compound & symmetry & case & theory & remark & maximum zone-center phonon frequency (no LO-TO splitting) [1/cm] \\
\hline
CoOY$_{3}$ & P4/mbm & - & PBEsol & without LO-TO splitting & 404 \\
C$_{14}$H$_{16}$Ag$_{2}$N$_{6}$O$_{8}$ & P$\bar{1}$ & pressure: 2 GPa & rVV10 & without LO-TO splitting & 3157 \\